Calculated properties

Crystal & System & Method & Remark & Result \\
\hline
Ti(CH3)Cl3 + CH3CH(CH3)OH → Ti(CH3CH(CH3)O)Cl3 + CH4 (protonolysis, gas phase) & - & PBE0-D3(BJ)//ωB97X-D3(BJ) & the same calculation in ωB97M-V missed its lab check on activation energies & activation enthalpy ΔH‡ at 298 K for the singlet pathway from isolated reactants 18.6 kJ mol⁻¹ \\
gas-phase abstraction Rh(MeCp)(chd) + O → Rh(cyclo[CH2CHCHCHCHCH])(MeCp) + OH & chd: 1,3-cyclohexadiene & PW6B95-D3(BJ)//ωB97X-D3(BJ) & the same calculation in ωB97M-V missed its lab check on activation energies; the saddle lies below the separated products & activation enthalpy ΔH‡ at 298 K for the triplet pathway from isolated reactants -154.2 kJ mol⁻¹ \\
the gas-phase abstraction ZrCl4 + GeH3 → ZrCl3 + GeH3Cl & - & r²SCAN-D4//ωB97X-D3(BJ) & the same calculation in ωB97M-V missed its lab check on activation energies; the saddle lies below the separated products & Δ‡H at 298 K (doublet PES, referenced to separated reactants) 50.0 kJ mol⁻¹ \\
the gas-phase insertion SiBr4 + GeH2 → GeH2BrSiBr3 & - & PBE0-D3(BJ)//ωB97X-D3(BJ) & the same calculation in ωB97M-V missed its lab check on activation energies & activation enthalpy ΔH‡ at 298 K for the singlet pathway from isolated reactants -20.3 kJ mol⁻¹ \\
ligand-exchange pathway from MoO2F2 + SiCl4 to MoO2ClF + SiCl3F in the gas phase & - & PBE0-D3(BJ)//ωB97X-D3(BJ) & not checked against measurements & activation enthalpy ΔH‡ at 298 K for the singlet pathway from isolated reactants 63.2 kJ mol⁻¹ \\
gas-phase reaction Hf(MeCp)2(CH3)2 + SiH(NH2)3 → HfH(MeCp)2(CH3) + Si(CH3)(NH2)3 & second reactant: a molecular model of a hydride on nitride; surface modeled: silicon nitride & ωB97M-V//ωB97X-D3(BJ) & not checked against measurements & activation enthalpy ΔH‡ at 298 K for the singlet pathway from isolated reactants 74.3 kJ mol⁻¹ \\
abstraction SiH2Cl2(g) + GeH3(g) → SiH2Cl(g) + GeH3Cl(g) & - & ωB97M-V//ωB97X-D3(BJ) & this method missed its lab check on activation energies & Δ‡H at 298 K (doublet PES, referenced to separated reactants) 98.0 kJ mol⁻¹ \\
gas-phase reaction Ta((CH3)3CN)(N(CH3)2)3 + SiH4 → Ta((CH3)3CNH)(N(CH3)2)3(SiH3) & - & ωB97M-V//ωB97X-D3(BJ) & not checked against measurements & activation enthalpy ΔH‡ at 298 K for the singlet pathway from isolated reactants 121.4 kJ mol⁻¹ \\
gas-phase WOCl4 + CH3C(O)OH ⟶ WO(CH3C(O)O)Cl3 + HCl & - & ωB97M-V//ωB97X-D3(BJ) & this method missed its lab check on activation energies & activation enthalpy ΔH‡ at 298 K for the singlet pathway from isolated reactants -19.4 kJ mol⁻¹ \\
NbCl5 + CH3C(O)OH → Nb(CH3C(O)O)Cl4 + HCl (protonolysis, gas phase) & - & CCSD(T)//ωB97X-D3(BJ) & the same calculation in ωB97M-V missed its lab check on activation energies; its basis overbinds saddles with such heavy atoms, so the barrier is probably too low & activation enthalpy ΔH‡ at 298 K for the singlet pathway from isolated reactants -8.8 kJ mol⁻¹ \\
reaction Al(N(CH3)2)3(g) + Si2H6(g) → Al(N(CH3)2)2(SiH3)(g) + SiH3N(CH3)2(g) & - & PW6B95-D3(BJ)//ωB97X-D3(BJ) & not checked against measurements & activation enthalpy ΔH‡ at 298 K for the singlet pathway from isolated reactants 39.9 kJ mol⁻¹ \\
protonolysis reaction WO(OH)2Cl2(g) + H2O(g) → WO(OH)3Cl(g) + HCl(g) & - & r²SCAN-D4//ωB97X-D3(BJ) & the same calculation in ωB97M-V missed its lab check on activation energies; the saddle lies below the separated products & activation enthalpy ΔH‡ at 298 K for the singlet pathway from isolated reactants -10.2 kJ mol⁻¹ \\
gas-phase abstraction MoH2(EtCp)2 + CH3 → MoH2(cyclo[C(CH2CH2)CHCHCHCH])(EtCp) + CH4 & - & PW6B95-D3(BJ)//ωB97X-D3(BJ) & the same calculation in ωB97M-V missed its lab check on activation energies & Δ‡H at 298 K (doublet PES, referenced to separated reactants) 46.4 kJ mol⁻¹ \\
the gas-phase abstraction Cu(Me-amd) + CH3 → Cu(CH3NC(CH2)NCH3) + CH4 & Me-amd: N,N'-dimethylacetamidinate & r²SCAN-D4//ωB97X-D3(BJ) & the same calculation in ωB97M-V missed its lab check on activation energies & Δ‡H at 298 K (doublet PES, referenced to separated reactants) 25.2 kJ mol⁻¹ \\
the gas-phase protolysis SiBr2(OCH3)2 + CH3OH → SiBr(OCH3)3 + HBr & - & r²SCAN-D4//ωB97X-D3(BJ) & the same calculation in ωB97M-V missed its lab check on activation energies & activation enthalpy ΔH‡ at 298 K for the singlet pathway from isolated reactants 37.9 kJ mol⁻¹ \\
protonolysis reaction BBr2Cl(g) + HCl(g) → BBrCl2(g) + HBr(g) & - & PBE0-D3(BJ)//ωB97X-D3(BJ) & the same calculation in ωB97M-V missed its lab check on activation energies & activation enthalpy ΔH‡ at 298 K for the singlet pathway from isolated reactants 65.5 kJ mol⁻¹ \\
abstraction W(CH3)6(g) + NH2(g) → W(CH2)(CH3)5(g) + NH3(g) & - & PBE0-D3(BJ)//ωB97X-D3(BJ) & the same calculation in ωB97M-V missed its lab check on activation energies & Δ‡H at 298 K (doublet PES, referenced to separated reactants) 1.3 kJ mol⁻¹ \\
the gas-phase oxidative addition RhH(PF3)3 + CH4 → RhH2(CH3)(PF3)3 & - & ωB97M-V//ωB97X-D3(BJ) & this method missed its lab check on activation energies & activation enthalpy ΔH‡ at 298 K for the singlet pathway from isolated reactants 84.3 kJ mol⁻¹ \\
protonolysis reaction SiH2I2(g) + (CH3)3CNH2(g) → SiHI2NHC(CH3)3(g) + H2(g) & - & PW6B95-D3(BJ)//ωB97X-D3(BJ) & the same calculation in ωB97M-V missed its lab check on activation energies & activation enthalpy ΔH‡ at 298 K for the singlet pathway from isolated reactants 126.4 kJ mol⁻¹ \\
gas-phase protolysis Si(CH3)(N(CH3)2)(NH2)2 + NH3 → Si(N(CH3)2)(NH2)3 + CH4 & - & PBE0-D3(BJ)//ωB97X-D3(BJ) & the same calculation in ωB97M-V missed its lab check on activation energies & activation enthalpy ΔH‡ at 298 K for the singlet pathway from isolated reactants 171.5 kJ mol⁻¹ \\
ligand-exchange pathway from Al(CH3)2Cl + SiCl(CH3)3 to Al(CH3)Cl2 + Si(CH3)4 in the gas phase & - & CCSD(T)//ωB97X-D3(BJ) & not checked against measurements & activation enthalpy ΔH‡ at 298 K for the singlet pathway from isolated reactants 91.2 kJ mol⁻¹ \\
ligand-exchange pathway from Sn(C2H5)(CH3)3 + Zn(C2H5)2 to Sn(C2H5)2(CH3)2 + Zn(C2H5)(CH3) in the gas phase & - & r²SCAN-D4//ωB97X-D3(BJ) & not checked against measurements & activation enthalpy ΔH‡ at 298 K for the singlet pathway from isolated reactants 110.6 kJ mol⁻¹ \\
gas-phase reaction between Ga(CH3)3 and atomic F yielding Ga(CH2)(CH3)2 and HF by abstraction & - & PBE0-D3(BJ)//ωB97X-D3(BJ) & the same calculation in ωB97M-V missed its lab check on activation energies; the saddle lies below the separated products & Δ‡H at 298 K (doublet PES, referenced to separated reactants) -160.0 kJ mol⁻¹ \\
reaction ReCl5(g) + SiH3N(CH3)2(g) → Re(N(CH3)2)Cl4(g) + SiH3Cl(g) (ligand exchange) & - & PBE0-D3(BJ)//ωB97X-D3(BJ) & not checked against measurements; strong spin-orbit coupling is left out & activation enthalpy ΔH‡ at 298 K for the triplet pathway from isolated reactants -10.3 kJ mol⁻¹ \\
gas-phase reaction between RhH(PF3)4 and atomic H yielding Rh(PF3)4 and H2 by abstraction & - & PBE0-D3(BJ)//ωB97X-D3(BJ) & the same calculation in ωB97M-V missed its lab check on activation energies & Δ‡H at 298 K (doublet PES, referenced to separated reactants) -6.1 kJ mol⁻¹ \\
protonolysis reaction SiF(OCH3)3(g) + HF(g) → SiF2(OCH3)2(g) + CH3OH(g) & - & CCSD(T)//ωB97X-D3(BJ) & the same calculation in ωB97M-V missed its lab check on activation energies & activation enthalpy ΔH‡ at 298 K for the singlet pathway from isolated reactants 55.2 kJ mol⁻¹ \\
the gas-phase abstraction Rh(EtCp)(chd) + CH3 → Rh(cyclo[CH2CHCHCHCHCH])(EtCp) + CH4 & chd: 1,3-cyclohexadiene & PBE0-D3(BJ)//ωB97X-D3(BJ) & the same calculation in ωB97M-V missed its lab check on activation energies & Δ‡H at 298 K (doublet PES, referenced to separated reactants) 14.2 kJ mol⁻¹ \\
protonolysis reaction Pt(CH3)2(CO)2(g) + CH3OH(g) → Pt(CH3O)(CH3)(CO)2(g) + CH4(g) & - & ωB97M-V//ωB97X-D3(BJ) & this method missed its lab check on activation energies & activation enthalpy ΔH‡ at 298 K for the singlet pathway from isolated reactants 164.8 kJ mol⁻¹ \\
protonolysis reaction TaBr3Cl2(g) + HCl(g) → TaBr2Cl3(g) + HBr(g) & - & CCSD(T)//ωB97X-D3(BJ) & the same calculation in ωB97M-V missed its lab check on activation energies; its basis overbinds saddles with such heavy atoms, so the barrier is probably too low & activation enthalpy ΔH‡ at 298 K for the singlet pathway from isolated reactants 13.9 kJ mol⁻¹ \\
the gas-phase protolysis MoHCp(CO)3 + HCOOH → MoH(HCOO)(CO)3 + CpH & - & PBE0-D3(BJ)//ωB97X-D3(BJ) & the same calculation in ωB97M-V missed its lab check on activation energies & activation enthalpy ΔH‡ at 298 K for the singlet pathway from isolated reactants 160.6 kJ mol⁻¹ \\
protonolysis reaction AlCl2F(g) + HCl(g) → AlCl3(g) + HF(g) & - & ωB97M-V//ωB97X-D3(BJ) & this method missed its lab check on activation energies; the saddle lies below the separated products & activation enthalpy ΔH‡ at 298 K for the singlet pathway from isolated reactants -17.2 kJ mol⁻¹ \\
the gas-phase ligand exchange CuCl + GeH4 → CuH + GeH3Cl & - & PBE0-D3(BJ)//ωB97X-D3(BJ) & not checked against measurements; the saddle lies below the separated products & activation enthalpy ΔH‡ at 298 K for the singlet pathway from isolated reactants 5.5 kJ mol⁻¹ \\